Calculated properties

MgLaGe₂ (P4/mmm, #123) by HSE06 → DOS near E_F (about ±0.2 eV) 0.466 states/eV per atom, mean Fermi velocity ⟨v_F⟩ 6.686 10⁵ m/s, G_Hill 37.64 GPa, Hill-averaged Young's modulus 94.19 GPa, elastic stiffness coefficient c11 98.22 GPa, elastic stiffness coefficient c12 38.48 GPa
Cu₂Co₂PtNi (P4/mmm, #123), +1% equibiaxial strain in (001) by OFR2 → DOS near E_F (about ±0.2 eV) 0.897 states/eV per atom, spin polarization near the Fermi level -61.16 %, largest on-site spin moment 1.803 μ_B, strain energy E_s 1.544 meV per atom, mean in-plane normal stress in the tension-positive convention 2.160 GPa
Pt₂AuZn₃ (P4/mmm, #123) by PBEsol → DOS near E_F (about ±0.2 eV) 0.262 states/eV per atom, G_Hill 51.41 GPa, Hill-averaged Young's modulus 140.5 GPa, elastic stiffness coefficient c11 266.4 GPa, elastic stiffness coefficient c12 121.7 GPa, elastic stiffness coefficient c13 153.4 GPa
V₅Os (Cmmm, #65) by HSE06 → DOS near E_F (about ±0.2 eV) 0.712 states/eV per atom
FeCu₄In (F4̄3m, #216) by GAM (remark: not the ground state) → DOS near E_F (about ±0.2 eV) 1.125 states/eV per atom, spin polarization near the Fermi level -61.51 %, largest on-site spin moment 3.236 μ_B
HfIrRhIn (I4̄m2, #119) by PBEsol → DOS near E_F (about ±0.2 eV) 0.248 states/eV per atom, mean Fermi velocity ⟨v_F⟩ 7.660 10⁵ m/s, G_Hill 94.39 GPa, Hill-averaged Young's modulus 246.0 GPa, elastic stiffness coefficient c11 297.6 GPa, elastic stiffness coefficient c12 148.0 GPa
LaZn₄In (Cmmm, #65), keeping the LaCu₄In lattice by PBEsol+D3(BJ) → DOS near E_F (about ±0.2 eV) 0.281 states/eV per atom
MnAu₂Ga (Fm3̄m, #225), +1.2% uniaxial strain parallel to [110] by HSE06 → DOS near E_F (about ±0.2 eV) 0.275 states/eV per atom, spin polarization near the Fermi level -15.89 %, largest on-site spin moment 4.498 μ_B
Zr₂Sn (I4/mcm, #140) by r2SCAN → DOS near E_F (about ±0.2 eV) 0.449 states/eV per atom
Cr₃N₂ (R3̄m, #166), -2.4% uniaxial strain parallel to [11̄00] by HSE06 → DOS near E_F (about ±0.2 eV) 0.433 states/eV per atom, strain energy E_s 8.534 meV per atom, stress along the uniaxial loading direction (positive for tension) -13.81 GPa
VAg₂ (P6/mmm, #191) by MS2 (remark: not the ground state; doubtful) → DOS near E_F (about ±0.2 eV) 0.598 states/eV per atom, mean Fermi velocity ⟨v_F⟩ 2.940 10⁵ m/s
Y₄Sb₂S₃ (P3̄m1, #164) by HSE06+D3(BJ) → DOS near E_F (about ±0.2 eV) 0.083 states/eV per atom, G_Hill 22.26 GPa, Hill-averaged Young's modulus 57.79 GPa, elastic stiffness coefficient c11 101.7 GPa, elastic stiffness coefficient c12 31.14 GPa, elastic stiffness coefficient c13 28.67 GPa